First-principles data

clean (110) surface of molybdenum, intact adsorbed ZnMe2, coverage 0.89 per nm²; r²SCAN on r²SCAN+rVV10 geometries (remark: at best metastable, as a reacted form is lower); work function of the adsorbate-covered surface: 4.25 eV